{"compound": "caesium ruthenate (Cs2RuO4)", "space_group": "Pnma", "system": "(010) face", "method": "r2SCAN meta-GGA", "specific surface energy [J/m^2]": 0.24}
{"compound": "zincblende indium(III) arsenide", "system": "type: rock salt", "method": "r2SCAN meta-GGA", "energy of the rocksalt phase relative to this phase [meV per atom]": 241}
{"compound": "Ti4GeSb2", "space_group": "I4/mcm", "method": "r2SCAN meta-GGA", "ρ [g cm⁻³]": 6.33, "energy above the convex hull of competing phases [meV per atom]": 39, "cohesive energy per atom [eV/atom]": 4.57, "density of states at the Fermi level [per eV per atom]": 0.77}
{"compound": "MgZr2O5(001) surface", "space_group": "C2/c", "method": "r2SCAN meta-GGA", "specific surface energy [J/m^2]": 1.16}